Simulation summary

According to PET-OMAD-S (machine-learned potential), orthorhombic CdIn2SiAs2P2 (space group Fmm2, No. 42) has a shear modulus (Hill average) of 30.53 GPa, a Young's modulus (Hill average) of 79.17 GPa, a highest zone-centre vibration of the computed cell of 439.8 cm⁻¹, an energy of mixing from CdIn2SiAs4 and CdIn2SiP4 in the I-42m structure of 5.287 meV/atom, a Poisson's ratio (Hill average) of 0.297 and a longitudinal speed of sound in a polycrystal of 4.626 km/s.
According to MS-B86bl, Pb3HgSe4 (space group P4/mmm) has a calculated band gap of 0.0 eV.
According to r2SCAN, orthorhombic CsHO (space group Cmc21, No. 36) (under biaxial strain of +3% in the (001) plane, other dimensions fixed) (remark: without LO-TO splitting) has a top optical phonon of 3670 cm⁻¹.
According to HISS, tetragonal Co8B3C (space group P422, No. 89) (remark: doubtful: the cell isn't fully relaxed) has a volume of 9 Å³ per atom.
According to HSE06, trigonal Al3PAsSb (space group P3m1, No. 156) has a calculated smallest direct gap of 1.381 eV and a hole mass (harmonic mean over directions) of 0.258 m_e.
According to HISS, TiVN (space group P4/nmm) has a density of states within about 0.2 eV of the Fermi level of 0.268 states/eV per atom.
At the r2SCAN level, tetragonal MnPtO4 (manganese platinum oxide) (space group I41md, No. 109) (remark: not the ground state) shows an energy of formation of -1.3 eV per atom.
According to r2SCAN, tetragonal TaNi6Cd intermetallic (space group P4/mmm, No. 123) (in the unit cell of TaNi6In) has a density of states within about 0.2 eV of the Fermi level of 0.842 states/eV per atom.
According to vdW-DF2, rhombohedral ordered Sn0.3Ge0.6Si0.1 (space group R3m, No. 160) has a density of states within about 0.2 eV of the Fermi level of 0.129 states/eV per atom.
At the PBEsol+DMFT level, VSe (space group P63/mmc) (-1.6% biaxial strain in the (0001) plane) (remark: not the ground state) shows a largest lasting moment of a d shell in the paramagnet of 2.939 μB and a largest instantaneous moment of a d shell of 3.094 μB.
According to r2SCAN, Hf2Zr4TiVN4 (space group Imm2) (remark: doubtful: the cell and its end members may not have kept one structure) has an energy of mixing from HfZr2TiN2 and HfZr2VN2 in the Amm2 structure of 0.129 meV/atom.
According to PBEsol0, MgTe (space group P42/mnm) has a calculated band gap of 3.9 eV. Experimentally, MgTe (phase not stated) has a band gap of 3.49 eV.